We ran r²SCAN on defect chalcopyrite Al2HgSe4 (temp. 300 K) and found that its ω at 50% κph accumulation is 21 cm⁻¹ and its ω at 90% κph accumulation is 80 cm⁻¹.